Relaxed structures from a DFT study of the gas-phase abstraction Ir(cod)Cp + CH3 → Ir(cyclo[CH2CH2CHCHCH2CHCHCH])Cp + CH4; cod: 1,5-cyclooctadiene

They can include metastable forms and fragments. Learned potentials proposed many of the starting structures.

A free molecule (13 C, 16 H and 1 Ir atoms, doublet), relaxed in ωB97X-D3(BJ):
30
pbc="F F F"
Ir 0.651 0.035 0.287
C -0.079 -1.469 -1.078
H 0.705 -2.157 -1.418
C -1.244 -2.095 -0.488
H -1.3 -3.187 -0.447
C -2.137 -1.26 0.382
H -2.589 -1.893 1.163
H -2.991 -0.823 -0.17
C -1.306 -0.154 1.047
H -1.292 -0.209 2.142
C -1.113 1.153 0.479
H -0.986 1.97 1.201
C -1.7 1.601 -0.848
H -1.245 2.574 -1.095
H -2.789 1.779 -0.759
C -1.38 0.598 -1.962
H -1.297 1.119 -2.928
H -2.193 -0.134 -2.084
C -0.073 -0.143 -1.669
H 0.717 0.023 -2.411
C 1.812 0.931 1.918
H 1.364 1.532 2.709
C 2.352 1.434 0.68
H 2.371 2.474 0.359
C 2.858 0.314 -0.042
H 3.321 0.344 -1.028
C 2.693 -0.861 0.769
H 2.989 -1.871 0.49
C 2.069 -0.482 1.987
H 1.814 -1.144 2.812

The reactants' complex (14 C, 20 H and 1 Ir atoms, doublet), relaxed in ωB97X-D3(BJ):
35
pbc="F F F"
Ir 0.368 -0.439 0.615
C 0.017 -1.501 -1.159
H 0.864 -2.15 -1.417
C 0.184 -0.102 -1.458
H 1.146 0.177 -1.903
C -0.986 0.793 -1.873
H -1.735 0.194 -2.416
H -0.628 1.544 -2.594
C -1.613 1.497 -0.66
H -2.694 1.68 -0.811
H -1.147 2.487 -0.539
C -1.374 0.719 0.625
H -1.439 1.335 1.531
C -1.709 -0.674 0.781
H -1.986 -0.991 1.794
C -2.372 -1.478 -0.339
H -2.981 -0.808 -0.966
H -3.081 -2.199 0.098
C -1.323 -2.219 -1.179
H -1.671 -2.375 -2.218
H -1.162 -3.221 -0.752
C 2.327 -1.391 1.198
H 2.807 -2.179 0.618
C 2.564 0.016 1.044
H 3.236 0.476 0.321
C 1.758 0.705 1.988
H 1.716 1.784 2.129
C 0.998 -0.28 2.714
H 0.304 -0.072 3.528
C 1.392 -1.584 2.258
H 1.041 -2.539 2.646
C 1.8 3.196 -0.895
H 1.74 4.157 -0.379
H 1.331 2.307 -0.466
H 2.308 3.135 -1.86
